DFT results

Calculations on the point defect Ti_{i} in wurtzite GaN (P63mc, No. 186) (net spin moment: 1 μB for charge +3, 2 μB for charge +2) with DD-r2SCAN (remark: one vibration describes it poorly; from an extrapolated curve; such barriers missed their lab check, and real ones can be far lower) yield a classical activation energy for electron capture at charge +3, from the CC diagram of 0.17 eV and a ΔEb for hole capture, q = +2 (classical, from potential energy curves along the configuration coordinate) of 1.84 eV.
Calculations on Nb on Si's site in diamond cubic Si (Fd-3m) (net spin 1 μB at charge 0 and 2 μB at charge -1) with DD-r2SCAN (remark: such barriers missed their lab check, and real ones can be far lower) yield a classical activation energy for electron capture at charge 0, from the CC diagram of 2.20 eV, a Marcus electron-capture barrier, q = 0 of 2.25 eV and a Marcus activation energy for hole capture by the defect in charge state -1 of 2.37 eV.
With HISS, we obtain for the point defect V_{In} in bixbyite In2O3 (In site in a shell of 6 O, mean radius 2.19 Å, charge states 0 and -1 with net moments of 1 μB and 0 μB respectively) (remark: one charge is never the lowest (negative U); such barriers missed their lab check, and real ones can be far lower) a classical activation energy for electron capture at charge 0, from the CC diagram of 0.08 eV and a Marcus electron-capture barrier, q = 0 of 0.07 eV.
Calculations on the point defect Se_{C} in 4H-SiC (C(h) site, total magnetization 0 μ_B (q = +2) and 1 μ_B (q = +1)) with DD-r2SCAN (remark: such barriers missed their lab check, and real ones can be far lower) yield a ΔEb for hole capture, q = +1 (classical, from potential energy curves along the configuration coordinate) of 1.50 eV.